First-principles data

| crystal | symmetry | theory | average Y-site bond length (4 nearest neighbors) [Å] |
|---|---|---|---|
| InGaY$_{4}$N$_{6}$ | Cm | DFT (r2SCAN) | 2.296 |